Calculated properties

Within LDA, a parallel-aligned WSe2 bilayer undergoing in-plane interlayer translation from AbA BcB to AbA CaC registry (out-of-plane pressure of 2 GPa, stacking labeled bottom to top, anions in uppercase) (remark: not checked against measurements) is found to have an in-plane lattice parameter a constrained to the monolayer value of 3.252 Å, a change in the electrostatic potential rise from the vacuum below to the vacuum above of 191.2 mV, a 2D switchable OOP polarization (half the absolute change in dipole moment per area) of 0.846 pC/m, a barrier to relative in-plane translation of the layers of 33.55 meV per unit cell, an area-normalized sliding barrier of 3.663 meV/Å^2 and a peak shear stress between the layers of 989 MPa. Within HSE06, the nitrogen-on-oxygen substitutional defect in amorphous indium-gallium-zinc oxide (In:Ga:Zn molar ratio of 5:1:3) (O site originally coordinated by Zn (2.10 Å) and three In (2.10, 2.12 and 2.33 Å)) (remark: a learned potential made the glass; not checked against measurements, and a related check on crystals missed; one site in one model) is found to have a trap level Et − Ev (+/-) of 1.30 eV. The reaction Hf(NMe2)4 → Hf(NMe2)3* + NMe2* (Hf(NMe2)4 = tetrakis(dimethylamido)hafnium) at a full inhibitor layer of trimethoxy(propyl)silane (bound by Si(nPr)(OMe)3 → SiC5H13O2* + CH3O*; 1.3 per nm²) on bare C54-TiSi2(001) (1.57 nm² cell) was studied in rev-vdW-DF2//r2SCAN+rVV10 (remark: not checked against measurements; the slab has a lower form), where its reaction energy with the products still adsorbed, referenced to the separated reactants equals -0.16 eV. Within LDA, anatase-phase TiO2 with 1 Ti replaced by Sb and 1 O replaced by N in a cell of 8 formula units (most stable configuration found, fully relaxed cell, Cm symmetry, parent anatase axes a ≤ b) (remark: the same calculation in r2SCAN+rVV10 missed its lab check) is found to have a soft-mode frequency along the a axis of 253 cm^-1, a soft phonon frequency for polarization along b of 255 cm^-1, a c-axis soft-mode frequency of 323 cm^-1, a Δε_soft/ε_ion along a of 0.47, a b-axis soft-mode contribution normalized to the b-axis ionic dielectric constant of 0.47 and a fraction of the c-axis ionic permittivity due to the soft mode of 0.22. The reaction [C2H5O]* + MoCl5 → Cl* + [C2H5O]MoCl4 at a full inhibitor layer of ethanol (bound by EtOH + OH* → C2H5O* + H2O; 4.7 per nm²), less one molecule per cell, on amorphous Ta2O5 surface with an OH density of 4.7 nm⁻² (A = 1.27 nm² per cell) was studied in rev-vdW-DF2//r2SCAN+rVV10 (remark: not checked against measurements; one patch of a glass that a learned potential made; the separated products may be too high; the slab has a lower form), where its ΔE, separated reactants → separated products equals -0.30 eV. Within r2SCAN-D4//ωB97X-D3(BJ), the gas-phase dissociation Hf(NH2)3(NMe2) → Hf(NH2)2(NMe2) + NH2 (remark: not checked against measurements) is found to have a bond dissociation energy D_0 of 4.34 eV. Pt(111) with adsorbed NH3 and no other surface species or termination layer (molecular adsorption, coverage 0.94 nm⁻²) was studied in vdW-DF2, where its d_min(N_ads-Pt_surf) equals 2.21 Å. gaseous PdBr (name: palladium monobromide) was studied in ωB97M-V//ωB97X-D3(BJ), where its cation energy change on optimisation from the neutral molecule's geometry equals 0.00 eV and its E(anion, optimized) − E(anion, neutral geometry) equals -0.03 eV. Within ωB97M-V/C-PCM//B3LYP-D4, the aqueous cleavage of the Si-O bond of C6H18O3Si3 (SMILES C[Si]1(C)O[Si](C)(C)[O:2][Si:1](C)(C)O1, between its mapped atoms) by acid hydrolysis with H3O⁺ (3 additional explicit water molecules, 1 M etchant, associative pathway, not the lowest path found) (remark: this method missed its lab check; probably too high, as the hydronium must stay beside the bond) is found to have a Δ‡G at 25 °C (greatest increase from the reactants or any preceding local minimum) of 93.9 kJ/mol. Within ωB97M-V//ωB97X-D3(BJ), IrH(CO)3⁺ → IrH(CO)2⁺ + CO (gas phase) (remark: not checked against measurements) is found to have a dissociation energy at 0 K of 1.52 eV. Within HISS, near-interfacial V_O defect with one H atom added, a-HfO2 on a-InGa3Zn2O8 (within non-crystalline HfO2, 0.1 Å from interface no. 2) (remark: one site in one model; the defect moves or rebonds away from this site; a lower structure may be missing; the passivant doesn't stay bonded at the defect; a nearby site is lower; a lower state of another sort isn't counted; not checked against measurements) is found to have an E_bind of H (isolated-atom reference, positive = stable against loss of the atom), EF at the amorphous InGa3Zn2O8 VBM of 5.35 eV and a binding energy of H relative to a free H atom (positive if bound), Fermi level at midgap of amorphous InGa3Zn2O8 of 3.44 eV. Within r2SCAN+rVV10, one Ar atom in amorphous HfSiO4 (at one cell's lowest site, centred 2.63 Å from the nearest atom of the undisturbed glass, closest contact Ar to O 2.77 Å, at rest) (remark: a learned potential made the glass) is found to have a Bader charge on Ar of 0.00 e, a maximum displacement d_max of any glass atom of 0.16 Å and a glass strain energy of 0.06 eV. Within r2SCAN+rVV10, SiF4 on amorphous Al2O3 (7.2 F per nm²) (molecular adsorption, coverage 0.90 nm⁻²) (remark: one small patch, and a learned potential made the glass; the surface is metastable, as it has a lower form; at best metastable, as a reacted form is lower in r2SCAN+rVV10; a bond of the surface opens) is found to have a net Bader charge of the adsorbate of -0.13 e and an adsorption-induced change in vacuum level, ΔE_vac of 0.08 eV. Ga-doped anatase TiO2 with 2 Ga substituting for Ti and 1 oxygen vacancy per 8 formula units (minimum-energy configuration among those examined, no residual stress, sp. gr. C2/m) was studied in DD-PBE0 on r2SCAN+rVV10 geometries (remark: not checked against measurements; the anatase cell is probably only metastable), where its computed energy band gap equals 4.4 eV. A C atom (in C9H24HfN3; bonded to 3 H and N; one of 3 alike) of the adsorbed product of the step N-H* + Hf(NEtMe)4 → N-Hf(NEtMe)3* + HNEtMe on NH2/H-terminated Si(100)-(2×1) (one of each per dimer, all NH2 on the same side of the dimer row) (adsorbed at an areal density of 0.85/nm²) was studied in r2SCAN ΔSCF on r2SCAN+rVV10 geometries (remark: its lab check passed, but had no case like this; the product may have lower forms), where its C 1s core-level binding energy (CLBE, from the surface's pre-adsorption vacuum level, aligned to one measured peak) equals 289.64 eV. Within rev-vdW-DF2, the reaction CH3CCH* → CH3CC* + H* on Ni(111) (remark: not checked against measurements) is found to have a surface reaction energy ΔE, each adsorbate in its own cell of 0.26 eV. An O atom (neighbours Zn at 1.95 Å (which has 4 O), Zn at 1.98 Å (3 O), Zn at 2.03 Å (4 O), Zn at 2.11 Å (4 O); 2.7 Å from the defect) at an O vacancy holding two H (charge +1; as two H on metals; the missing O was bonded to 1 In and 3 Zn; nearest metals Zn at 2.0 Å, Zn at 2.1 Å, In at 2.2 Å, Zn at 2.8 Å and Zn at 3.3 Å) in amorphous In-Ga-Zn-O (In:Ga:Zn = 3:1:1) was studied in LAK on r2SCAN geometries (remark: a learned potential made the glass; the structure isn't a minimum in HSE06; this form is never the stable one in HSE06), where its ¹⁷O isotropic hfcc equals -17.5 MHz, its principal value of A(¹⁷O) with the smallest magnitude equals -2.6 MHz, its ¹⁷O hyperfine principal value (intermediate in magnitude) equals -2.7 MHz and its ¹⁷O hyperfine principal value (largest in magnitude) equals -47.1 MHz. Within r2SCAN+rVV10, polar orthorhombic Hf0.5Zr0.5O2 (space group 29) with cation-site Be at 6.25% and compensating O vacancies on 3.12% of the O sublattice (zero stress, single Hf15Zr15Be2O62 SQS, lowest-energy unconstrained switching path found, 32 f.u. reversed) (remark: the saddle is unconfirmed) is found to have a volume per cation site at the transition state of 33.31 Å³ and a computed energy band gap (at the transition state) of 3.9 eV. Within rev-vdW-DF2, the reaction cyclo[CCH(O)CH2CH2CCHCH2CH2]* → cyclo[CCH(O)CH2CH2CCHCH2CH]* + H* on Ir(111) is found to have a C–H distance in the transition state, breaking bond of 1.49 Å, a ν‡ (magnitude of the imaginary frequency, fixed slab) of 712 cm^-1, a q_Bader(ads) at the TS of -0.68 e and a zero-point energy contribution to the forward activation barrier of -0.10 eV. SiCl4* → SiCl3* + Cl* on the Ni/Si-terminated NiSi(010) surface (lattice parameters b < a < c) was studied in RPBE//rev-vdW-DF2, where its transition-state energy relative to the gas-phase reactant equals 1.10 eV. Within LDA, t-ZrO2 (P42/nmc) (epitaxially strained to the (101) plane of the polar phase at +1% biaxial strain, in its own lowest-energy orientation) (remark: not checked against measurements) is found to have a tr(ε∞)/3 of 5.58. Within G0W0 from r2SCAN + r2SCAN relaxation energies, the Ru(i) defect in macedonite (lead titanium oxide) (remark: a lower state may be missing; less sure for a partly filled d or f shell; the host's gap is unsure; not converged with the cell's size; not checked against measurements) is found to have a trap level Et − Ev (2+/+) of 1.49 eV and a trap level Et − Ev (+/0) of 1.70 eV. Within ωB97M-V//ωB97X-D3(BJ), gaseous c-Si6H12 (name: cyclohexasilane) is found to have a vertical ionization potential of 9.54 eV, a first adiabatic ionization energy of 8.73 eV and an adiabatic EA of 0.16 eV. the gas-phase reaction GaMe2(NMe2) → GaHMe2 + MeN=CH2 was studied in transition-state theory on ωB97M-V//PBE0-D3(BJ) (remark: not checked against measurements), where its log10(k∞/s⁻¹) at 200 °C equals -5.3, its log10(k∞/s⁻¹) at 300 °C equals -2.0 and its log10(k∞/s⁻¹) at 400 °C equals 0.3.